DFT results

Within DFT-r2SCAN, Cu2CdSiTe2S2 [No. 42] is found to have a hole effective mass along the a axis of 0.25 m₀, a hole effective mass along b of 3.0 m₀ and an effective hole mass along the crystallographic c axis of 5.6 m₀.
Within r2SCAN+U, dwornikite (NiSO4·H2O) is found to have a hole effective mass at 2° from the c axis of 2.2 m₀ and a hole effective mass along b of 2.8 m₀.
CsHgBeF6 [C2] was studied in DFT-r2SCAN, where its effective hole mass m_h along the reciprocal axis a* equals 40 m₀.
K2Na2OsO6 [No. 12] was studied in DFT-r2SCAN, where its hole effective mass along b equals 7.9 m₀, its hole mass 18° off the bc-plane normal equals 13 m₀ and its hole effective mass at 18° from the c axis equals 43 m₀.